cubic Laves phase LaAl2 (Fd-3m) by DFT (LDA) => density of states within about 0.4 eV of the Fermi energy 0.590 states/eV per atom
Hf-Ru-Rh compound Hf4RuRh3 (#38) by DFT (LDA) => density of states within about 0.4 eV of the Fermi energy 0.455 states/eV per atom
Cu-In-Sn compound Cu6InSn (#164), 2 + 2 superlattice by DFT-r2SCAN => density of states within about 0.4 eV of the Fermi energy 0.281 states/eV per atom
tantalum iridium phosphide (TaIrP) (#62) by DFT-PBEsol => density of states within about 0.4 eV of the Fermi energy 0.641 states/eV per atom
Co2V2Se3S3 (P-1), 2 + 2 superlattice by DFT-r2SCAN => density of states within about 0.4 eV of the Fermi energy 0.511 states/eV per atom
Ta-Cu-Ga compound Ta4CuGa (#97) by DFT-PBEsol => density of states within about 0.4 eV of the Fermi energy 0.713 states/eV per atom
Mo-W compound MoW3 (#71) by DFT-r2SCAN => density of states within about 0.4 eV of the Fermi energy 0.466 states/eV per atom
Ti-Ni-Cu-Ga compound Ti2Ni3CuGa2 (#156) by DFT-PBEsol => density of states within about 0.4 eV of the Fermi energy 0.598 states/eV per atom
TaS2 (R-3m) by DFT (LDA) => density of states within about 0.4 eV of the Fermi energy 0.476 states/eV per atom
cerium platinum silicide (CePtSi) (#109) by DFT-HSE06 => density of states within about 0.4 eV of the Fermi energy 0.913 states/eV per atom
Ta-Ti compound TaTi (#221), 1 + 1 superlattice by WC => density of states within about 0.4 eV of the Fermi energy 1.815 states/eV per atom
lanthanum copper gold germanide (LaCuAuGe2) (#119) by DFT-PBEsol => density of states within about 0.4 eV of the Fermi energy 0.266 states/eV per atom
TiNbCo4 (Pmma), 2 + 2 superlattice by PBEsol+SOC => density of states within about 0.4 eV of the Fermi energy 1.562 states/eV per atom, maximum local spin moment 0.588 μB, maximum on-site orbital magnetic moment (absolute value) 0.040 μB
Th2CuAgAsPO2 (#25), 1 + 1 superlattice by DFT-r2SCAN => density of states within about 0.4 eV of the Fermi energy 0.030 states/eV per atom
CrWNi6 (P4/mmm), 1 + 1 superlattice by DFT-r2SCAN => density of states within about 0.4 eV of the Fermi energy 1.432 states/eV per atom
HfTiCo2Pd2In2 (#129), 2 + 2 superlattice by DFT-r2SCAN => density of states within about 0.4 eV of the Fermi energy 0.500 states/eV per atom, spin polarization ratio near the Fermi energy 6.96 %, maximum local spin moment 1.286 μB
Hf2CoIrNi2Si6 (#160), 1 + 1 superlattice by DFT-PBEsol => density of states within about 0.4 eV of the Fermi energy 0.347 states/eV per atom
Co-Cu-Pt-Al compound CoCuPtAl2 (#31), 2 + 2 superlattice by DFT-PBEsol => density of states within about 0.4 eV of the Fermi energy 0.567 states/eV per atom
Mn-Co-Al compound MnCo2Al4 (#123) by DFT (LDA) (remark: not the ground state) => density of states within about 0.4 eV of the Fermi energy 0.667 states/eV per atom, spin polarization ratio near the Fermi energy -36.46 %, maximum local spin moment 1.292 μB, E_MAE (easy axis > 0) 0.016 meV/atom, magnetocrystalline anisotropy constant K (K > 0 for an easy axis) 0.198 MJ/m³, M_orb for the most magnetic atomic species 0.043 μB
V4C2SnGe (P-6m2), 1 + 1 superlattice by MS2 => density of states within about 0.4 eV of the Fermi energy 0.680 states/eV per atom
Au-In compound Au2In3 (#164) by DFT-r2SCAN => density of states within about 0.4 eV of the Fermi energy 0.354 states/eV per atom
C49 titanium disilicide by vdW-DF2 => density of states within about 0.4 eV of the Fermi energy 0.290 states/eV per atom
SrNiRuSiGe (#44), 1 + 1 superlattice by DFT-PBEsol => density of states within about 0.4 eV of the Fermi energy 0.443 states/eV per atom
PuSn2 (P6/mmm) by DFT-PBEsol => density of states within about 0.4 eV of the Fermi energy 2.129 states/eV per atom, spin polarization ratio near the Fermi energy 70.33 %, maximum local spin moment 5.484 μB
Y2MnRh2 (Immm) by BEEF-vdW => density of states within about 0.4 eV of the Fermi energy 0.777 states/eV per atom, spin polarization ratio near the Fermi energy -24.65 %, maximum local spin moment 3.708 μB
titanium antimonide (Ti3Sb) (#63) by SCAN => density of states within about 0.4 eV of the Fermi energy 1.051 states/eV per atom
GdErB3C2 (#38), 1 + 1 superlattice by DFT-PBEsol (remark: doubtful) => density of states within about 0.4 eV of the Fermi energy 0.985 states/eV per atom
rhenium boride (ReB) (#141) by TM => density of states within about 0.4 eV of the Fermi energy 0.457 states/eV per atom
La-Y-Cd compound LaYCd6 (#123), 3 + 3 superlattice by DFT-PBEsol (remark: doubtful: the k-mesh, or the interpolation on it, may be too coarse) => density of states within about 0.4 eV of the Fermi energy 0.390 states/eV per atom
LaAg2AlIn (P4/mmm), 2 + 2 superlattice by DFT-r2SCAN => density of states within about 0.4 eV of the Fermi energy 0.582 states/eV per atom
sodium lithium titanium sulfide (NaLiTi2S4) (#10), 1 + 1 superlattice by mBEEF => density of states within about 0.4 eV of the Fermi energy 0.543 states/eV per atom
sodium samarium telluride (NaSmTe2) (#166) by DFT-PBEsol => density of states within about 0.4 eV of the Fermi energy 2.063 states/eV per atom, spin polarization ratio near the Fermi energy 87.93 %, maximum local spin moment 5.284 μB